{"formula": "SiMe3Cl adsorbed on Ge(110), with one H on each top Ge atom", "case": "coverage 0.74 × 10¹⁴ cm⁻², molecular state", "xc": "rev-vdW-DF2//r2SCAN+rVV10", "remark": "not checked against measurements", "adsorption energy (negative if bound) [eV]": -0.29}
{"formula": "atomic iodine on the aluminum/iridium-terminated IrAl(110) surface precovered with chlorine at 7.8 atoms/nm²", "case": "surface cell area 1.02 nm²", "xc": "r2SCAN+rVV10//rev-vdW-DF2", "remark": "the same calculation in rev-vdW-DF2 missed its lab check on clean surfaces; the layer rearranges into a higher form than its reference, and a lower one may exist", "adsorption energy (negative if bound) [eV]": -1.50, "change in adsorption energy from the clean surface (positive if weaker) [eV]": 1.58}
{"formula": "MeOH adsorbed on β-Si3N4(0001) with 6.0 Cl and 6.0 NH per nm²", "case": "coverage 0.67 per nm², intact", "xc": "RPBE-D3//r2SCAN+rVV10", "remark": "not checked against measurements", "adsorption energy (negative if bound) [eV]": -0.22}
{"formula": "CH₃CH(CH₃)OH adsorbed on the Ir(111) surface with 1.9 preadsorbed EtCp ligands per nm²", "case": "surface cell area 1.61 nm²", "xc": "optB88-vdW//rev-vdW-DF2", "remark": "the same calculation in rev-vdW-DF2 missed its lab check on clean surfaces", "adsorption energy (negative if bound) [eV]": -0.83}
{"formula": "NbBr₅ on Si-terminated NbSi₂(101̄2) with a preadsorbed N(CH₃)₂ density of 3.3 × 10¹⁴ cm⁻²", "case": "surface cell area 1.53 nm²", "xc": "r2SCAN+rVV10//rev-vdW-DF2", "remark": "the same calculation in rev-vdW-DF2 missed its lab check on clean surfaces; the layer rearranges into a higher form than its reference, and a lower one may exist; it may split as it lands; the search may have missed a lower arrangement of the layer", "adsorption energy (negative if bound) [eV]": -1.96}
{"formula": "freestanding monolayer h-BN with adsorbed SiHCl₃", "case": "coverage 0.74 × 10¹⁴ cm⁻², molecular state", "xc": "ωB97M-V//r2SCAN+rVV10", "remark": "not checked against measurements", "adsorption energy (negative if bound) [eV]": -0.42}
{"formula": "SiH₂Cl₂ on Si-terminated NiSi₂(111) with a preadsorbed CO density of 7.8 × 10¹⁴ cm⁻²", "case": "surface cell area 1.15 nm²", "xc": "RPBE//rev-vdW-DF2", "remark": "the same calculation in rev-vdW-DF2 missed its lab check on clean surfaces; the surface itself rearranges; the layer rearranges into a lower form than its reference; an adsorbed state may be short-lived; the layer has a lower arrangement that the search missed; the layer is metastable", "adsorption energy (negative if bound) [eV]": 0.25, "change in adsorption energy from the clean surface (positive if weaker) [eV]": 0.06}
{"formula": "AlEt3 adsorbed on θ-TaN(0001), with a full layer of NH in the places of the next N", "case": "coverage 1.12 × 10¹⁴ cm⁻², molecular state", "xc": "rev-vdW-DF2", "remark": "not checked against measurements; an idealized termination; counts from the monomer, though the vapour can be largely dimers", "adsorption energy (negative if bound) [eV]": -0.80}
{"formula": "atomic N adsorbed on Si(111), with one OH on each top Si atom", "case": "coverage 0.87 per nm²", "xc": "RPBE-D3//r2SCAN+rVV10", "remark": "not checked against measurements; a self-trapped state could be lower; the gap nearly closes, so it's sensitive to the cell and method; an idealized termination; a bond of the surface opens", "adsorption energy (negative if bound) [eV]": -4.31, "adsorption energy (against half a free N2 molecule) [eV]": 0.75}
{"formula": "Si₃H₈* on Ni/Si-terminated NiSi(111) precovered with 1.7 CH₂CHCH₂/nm²", "case": "surface cell area 1.16 nm²", "xc": "RPBE//rev-vdW-DF2", "remark": "the same calculation in rev-vdW-DF2 missed its lab check on clean surfaces", "adsorption energy (negative if bound) [eV]": 0.32}
{"formula": "Rh(acac)(cod) adsorbed on Rh(111) precovered with 4.5 C2H5 per nm²", "case": "1.57 nm² cell, acac: acetylacetonate, cod: 1,5-cyclooctadiene", "xc": "rev-vdW-DF2", "remark": "this method missed its lab check on clean surfaces", "adsorption energy (negative if bound) [eV]": -0.77}
{"formula": "SiH₂I₂ adsorbed on F-precovered (14.8 nm⁻²) Si-terminated Mo₃Si(110)", "case": "surface cell area 1.35 nm²", "xc": "rev-vdW-DF2", "remark": "this method missed its lab check on clean surfaces; the surface itself rearranges; the layer rearranges into a lower form than its reference; an adsorbed state may be short-lived; it may split as it lands; may include a further rebuilding of the surface", "adsorption energy (negative if bound) [eV]": -0.38}
{"formula": "SiH₂Cl₂ adsorption on AlN(0001) covered by OH on 0.75 and H₂O on 0.25 of the top Al atoms", "case": "coverage 1.00 × 10¹⁴ cm⁻², molecular state", "xc": "rev-vdW-DF2//r2SCAN+rVV10", "remark": "not checked against measurements; the slab has an unscreened polarization field; the surface is metastable, as it has a lower form; at best metastable, as a reacted form is lower in r2SCAN+rVV10; a bond of the surface opens", "adsorption energy (negative if bound) [eV]": -0.54}
{"formula": "CO adsorbed on hydroxylated α-quartz SiO₂(101̄0) (7.6 vicinal SiOH nm⁻²)", "case": "coverage 0.76 × 10¹⁴ cm⁻², molecular state", "xc": "ωB97M-V//r2SCAN+rVV10", "remark": "the same calculation in r2SCAN+rVV10 missed its lab check", "adsorption energy (negative if bound) [eV]": -0.19}
{"formula": "CpH adsorbed on Al/Cu-terminated η2-CuAl(001) (axes b < c < a)", "xc": "r2SCAN+rVV10//rev-vdW-DF2", "remark": "the same calculation in rev-vdW-DF2 missed its lab check", "adsorption energy (negative if bound) [eV]": -1.73, "formation energy (against CH4(g) and H2(g)) [eV]": 5.03}
{"formula": "MoOCl3 adsorbed on Mo(110) precovered with 3.6 C2H5 per nm²", "case": "1.12 nm² cell", "xc": "rev-vdW-DF2", "remark": "this method missed its lab check on clean surfaces; it may split as it lands", "adsorption energy (negative if bound) [eV]": -4.39}
{"formula": "O3 adsorbed on hydroxylated monoclinic ZrO2(-111), with 2.3 terminal OH, 2.3 bridging OH and 2.3 H2O per nm²", "case": "coverage 0.75 per nm², intact", "xc": "r2SCAN+rVV10", "remark": "not checked against measurements", "adsorption energy (negative if bound) [eV]": -0.86}
{"formula": "NH2 adsorbed on a free monolayer of MoSe2", "case": "coverage 0.66 per nm², intact", "xc": "ωB97M-V//r2SCAN+rVV10", "remark": "not checked against measurements", "adsorption energy (negative if bound) [eV]": -0.17}
{"formula": "C₂H₂ on the Al-terminated (110) surface of D0₂₃ ZrAl₃", "xc": "r2SCAN+rVV10//rev-vdW-DF2", "remark": "the same calculation in rev-vdW-DF2 missed its lab check", "adsorption energy (negative if bound) [eV]": -2.78, "formation energy (against CH4(g) and H2(g)) [eV]": 2.13}
{"formula": "N₂H₄ on Me-amd-precovered Ru(0001) (3.1 Me-amd/nm²)", "case": "1.59 nm² cell, Me-amd: N,N'-dimethylacetamidinate", "xc": "rev-vdW-DF2", "remark": "this method missed its lab check on clean surfaces", "adsorption energy (negative if bound) [eV]": -0.69}
{"formula": "SiH₃CH₃ at Ni-terminated Ni₂Si(100) (δ phase, b < a < c axis convention) precovered by 2.9 CH₂CHCH₂ per nm²", "case": "surface cell area 1.05 nm²", "xc": "RPBE//rev-vdW-DF2", "remark": "the same calculation in rev-vdW-DF2 missed its lab check on clean surfaces; the layer rearranges into a higher form than its reference, and a lower one may exist", "adsorption energy (negative if bound) [eV]": -0.27}
{"formula": "NO adsorption on GaN(0001) covered by OH on 0.75 and H₂O on 0.25 of the top Ga atoms", "case": "coverage 0.95 × 10¹⁴ cm⁻², molecular state", "xc": "rev-vdW-DF2//r2SCAN+rVV10", "remark": "not checked against measurements; the slab has an unscreened polarization field; the surface is metastable, as it has a lower form", "adsorption energy (negative if bound) [eV]": -0.22}
{"formula": "AsH₃ adsorbed on the bare (111) facet of Al", "case": "coverage 0.91 × 10¹⁴ cm⁻², molecular state", "xc": "rev-vdW-DF2", "remark": "the same calculation in r2SCAN+rVV10 missed its lab check", "adsorption energy (negative if bound) [eV]": -0.28}
{"formula": "CH₂NH/NiAl(100) (Al-terminated)", "xc": "r2SCAN+rVV10//rev-vdW-DF2", "remark": "the same calculation in rev-vdW-DF2 missed its lab check", "adsorption energy (negative if bound) [eV]": -3.07, "formation energy (against CH4(g), NH3(g) and H2(g)) [eV]": -0.39}
{"formula": "CO₂ on tetragonal WSi₂(112), Si-terminated, precovered with CO (9.6 nm⁻²)", "case": "surface cell area 1.24 nm²", "xc": "optB88-vdW//rev-vdW-DF2", "remark": "the same calculation in rev-vdW-DF2 missed its lab check on clean surfaces; the surface itself rearranges; the layer rearranges into a lower form than its reference; an adsorbed state may be short-lived; the layer has a lower arrangement that the search missed; the search may have missed a lower arrangement of the layer; may include a further rebuilding of the surface; the layer is metastable", "adsorption energy (negative if bound) [eV]": 0.57}
{"formula": "MoF6 adsorbed on Si-terminated tetragonal MoSi2(112) precovered with 6.5 CH3 per nm²", "case": "1.24 nm² cell", "xc": "optB88-vdW//rev-vdW-DF2", "remark": "the same calculation in rev-vdW-DF2 missed its lab check on clean surfaces; the surface itself rearranges; the layer rearranges into a higher form than its reference, and a lower one may exist; the layer has a lower arrangement that the search missed; may include a further rebuilding of the surface", "adsorption energy (negative if bound) [eV]": -1.18}
{"formula": "OH adsorbed at the bare (001) face of monoclinic WO₃", "case": "coverage 0.92 × 10¹⁴ cm⁻², molecular state", "xc": "HSE06-D3//r2SCAN+rVV10", "remark": "not checked against measurements", "adsorption energy (negative if bound) [eV]": -0.66}
{"formula": "NH₂ on an initially clean (100) surface of ZrN", "case": "coverage 0.73 × 10¹⁴ cm⁻², molecular state", "xc": "RPBE", "remark": "the same calculation in r2SCAN+rVV10 missed its lab check; the program warned about an electronic state", "adsorption energy (negative if bound) [eV]": -2.93}
{"formula": "CH₃C(CH₃)O(ads) on Pt(111)", "xc": "r2SCAN+rVV10//rev-vdW-DF2", "remark": "the same calculation in rev-vdW-DF2 missed its lab check", "adsorption energy (negative if bound) [eV]": -0.88, "formation energy (against CH4(g), H2O(g) and H2(g)) [eV]": 2.35}
{"formula": "Zr(NEtMe)4 adsorbed on bare GaAs(110)", "case": "coverage 0.55 per nm², intact", "xc": "RPBE-D3//r2SCAN+rVV10", "remark": "the same calculation in r2SCAN+rVV10 missed its lab check", "adsorption energy (negative if bound) [eV]": -1.47}
{"formula": "Co(CO)₃(NO)* on Al/Co-terminated CoAl(110) precovered with 3.3 C₂H₅/nm²", "case": "surface cell area 0.91 nm²", "xc": "rev-vdW-DF2", "remark": "this method missed its lab check on clean surfaces", "adsorption energy (negative if bound) [eV]": -3.08}
{"formula": "SiH₃N(CH₃)₂ adsorbate on RuSi(110) in the CsCl structure, terminated by both Ru and Si, carrying 12.3 preadsorbed O per nm²", "case": "surface cell area 0.97 nm²", "xc": "optB88-vdW//rev-vdW-DF2", "remark": "the same calculation in rev-vdW-DF2 missed its lab check on clean surfaces; the surface itself rearranges; the layer rearranges into a lower form than its reference; an adsorbed state may be short-lived; it may split as it lands; the search may have missed a lower arrangement of the layer; may include a further rebuilding of the surface", "adsorption energy (negative if bound) [eV]": -0.60}